Within PBE0-D3(BJ)/SMD//B3LYP-D4, water attack on cluster-modeled WO3 (WO2(OH)-OWO2OH) with W-O bond rupture in aqueous solution (2 extra explicit H2O, pure water, hydrolysis reaction) (remark: this method missed its lab check; rough, as its top isn't a saddle; the metal has fewer neighbors than in many solids, so may react far more easily than its film; the metal may hold too few waters; ωB97M-V's barriers on metals are below measured ones; forms with a further bridge, which can be much lower, were left out) is found to have an activation free energy at 25 °C (largest rise from the reactants or any earlier minimum) of 23.6 kJ/mol and a log10 of the reaction rate per bond in 1/s from the Eyring equation for pure water at 25 °C of 8.7.